Calculated properties

crystal & system & method & highest occupied orbital energy (1.1 Å apart) [eV] & highest occupied orbital energy (1.2 Å apart) [eV] & highest occupied orbital energy (1.3 Å apart) [eV] & highest occupied orbital energy (1.4 Å apart) [eV] & highest occupied orbital energy (1.5 Å apart) [eV] & highest occupied orbital energy (1.6 Å apart) [eV] \\
\hline
an isolated pair of neutral Na and Se atoms & lowest electronic state found & scalar-relativistic r2SCAN & -4.52 & -4.48 & -4.50 & -4.61 & -4.81 & -5.12 \\